DFT results

PBEsol run on MoGeSi(010) in P2₁/m, 5.1 Å film finished: density of states within about 0.2 eV of the Fermi level = 0.591 states/eV per atom
revPBE run on B2 NiMn(110), 10.1 Å film finished: density of states within about 0.2 eV of the Fermi level = 0.578 states/eV per atom, spin polarisation near the Fermi level = -31.36 %, largest spin moment on one atom = 3.861 μB
PBE run on L10 MnGa in P4/mmm, (101) surface, 8.7 Å film finished: density of states within about 0.2 eV of the Fermi level = 0.682 states/eV per atom, spin polarisation near the Fermi level = -29.65 %, largest spin moment on one atom = 2.993 μB
PBEsol run on Ru₂CSi(100) in P2₁, 4.4 Å film finished: density of states within about 0.2 eV of the Fermi level = 0.383 states/eV per atom
PBEsol run on ZrN(101̄0) in P6₃/mmc, 11.0 Å film (remark: doubtful) finished: density of states within about 0.2 eV of the Fermi level = 0.354 states/eV per atom
PBEsol run on PdSi(001) in P4/nmm, 5.0 Å film (remark: doubtful) finished: density of states within about 0.2 eV of the Fermi level = 0.281 states/eV per atom
PBE run on Ge₅Si₂C in P3m1 finished: density of states within about 0.2 eV of the Fermi level = 0.066 states/eV per atom
PBE+D3(BJ) run on TiPtSe₃Te in Cm, free-standing 2D crystal, 4 layers finished: density of states within about 0.2 eV of the Fermi level = 0.262 states/eV per atom
r²SCAN run on hcp Cu(0001) in P6₃/mmc, 4.1 Å film finished: density of states within about 0.2 eV of the Fermi level = 0.323 states/eV per atom
PBEsol run on Hf₂TiN₃(001) in Immm, 14.0 Å film finished: density of states within about 0.2 eV of the Fermi level = 0.514 states/eV per atom
LDA run on BiVN₂F₂(010) in Cmmm, 3.8 Å film finished: density of states within about 0.2 eV of the Fermi level = 0.710 states/eV per atom, spin polarisation near the Fermi level = 43.36 %, largest spin moment on one atom = 0.780 μB
PBEsol run on BN, (110) film, about 8 Å thick, with Ga for the outermost B finished: density of states within about 0.2 eV of the Fermi level = 0.213 states/eV per atom
LDA run on tetragonal SnP finished: density of states within about 0.2 eV of the Fermi level = 0.252 states/eV per atom, mean Fermi velocity = 13.50 10⁵ m/s
PBE run on ordered Hf₁.₅Ti₀.₅CN in P4mm finished: density of states within about 0.2 eV of the Fermi level = 0.246 states/eV per atom, shear modulus (Hill average) = 187.4 GPa, Young's modulus (Hill average) = 448.9 GPa, elastic constant C11 = 487.9 GPa, elastic constant C12 = 146.1 GPa, elastic constant C13 = 105.2 GPa
LDA run on PdAuSn₈(100) in C222, 9.9 Å film finished: density of states within about 0.2 eV of the Fermi level = 0.524 states/eV per atom
r2SCAN+rVV10 run on Hf₃VSe₈ in C2/m, free-standing 2D crystal, 2 layers (remark: doubtful) finished: density of states within about 0.2 eV of the Fermi level = 0.510 states/eV per atom
PBEsol run on Ta₂Mo(001) in Fmmm, 6.8 Å film finished: density of states within about 0.2 eV of the Fermi level = 1.165 states/eV per atom
r²SCAN run on hexagonal close-packed Lu finished: density of states within about 0.2 eV of the Fermi level = 1.662 states/eV per atom, mean Fermi velocity = 3.054 10⁵ m/s
PW91 run on Co₂Ag₂Al₃ in Cm finished: density of states within about 0.2 eV of the Fermi level = 0.504 states/eV per atom
PBEsol run on Re₃Ir(100) in I4/mmm, 3.9 Å film finished: density of states within about 0.2 eV of the Fermi level = 1.395 states/eV per atom
PBEsol run on Ta₂BP, (112̄0) thin film, about 8 Å thick (on the ordered crystal's own axes), with Ga for the outermost B finished: density of states within about 0.2 eV of the Fermi level = 0.631 states/eV per atom
LDA run on InAlNSb in R3m finished: density of states within about 0.2 eV of the Fermi level = 0.250 states/eV per atom
r²SCAN run on ScBC(112̄0) in P6₃/mmc, 7.3 Å film finished: density of states within about 0.2 eV of the Fermi level = 0.369 states/eV per atom
LDA (VWN) run on Hf₃S₃Te₂Se in P31m, free-standing 2D crystal, 2 layers finished: density of states within about 0.2 eV of the Fermi level = 0.123 states/eV per atom
PBEsol run on ScZrGa₂Ge₂(010) in Amm2, 9.7 Å film finished: density of states within about 0.2 eV of the Fermi level = 0.440 states/eV per atom
PBEsol run on TiTaN₂ in P3̄m1 finished: density of states within about 0.2 eV of the Fermi level = 0.560 states/eV per atom, mean Fermi velocity = 3.499 10⁵ m/s
LDA run on Heusler Co₂ZnGe(110), 6.0 Å film finished: density of states within about 0.2 eV of the Fermi level = 0.920 states/eV per atom
r²SCAN run on WMo2 in Fmmm finished: density of states within about 0.2 eV of the Fermi level = 0.522 states/eV per atom, mean Fermi velocity = 7.608 10⁵ m/s
RPBE run on ScAg, (110) thin film, about 10 Å thick finished: density of states within about 0.2 eV of the Fermi level = 1.087 states/eV per atom
WC+SOC run on Ag, (0001) thin film, about 7 Å thick, with Cu for the outermost Ag (remark: doubtful) finished: density of states within about 0.2 eV of the Fermi level = 0.351 states/eV per atom
rev-vdW-DF2 run on CoSO in P3m1, free-standing 2D crystal, 2 layers finished: density of states within about 0.2 eV of the Fermi level = 1.158 states/eV per atom
PBEsol run on NbS₂ in P6₃/mmc, free-standing 2D crystal, 3 layers finished: density of states within about 0.2 eV of the Fermi level = 0.828 states/eV per atom